Formula  Space group  Functional  Remark  Energy relative to the P63/mmc phase [meV/atom]
hexagonal BN  P6̄m2  PET-MAD-S 1.6 (machine-learned potential)  doubtful: it includes the strain energy of another functional's geometry  2582